IrPt3Ge4 [Pm] by PBEsol => ⟨dNN⟩ (Ge site, 8-fold coordination) 2.672 Å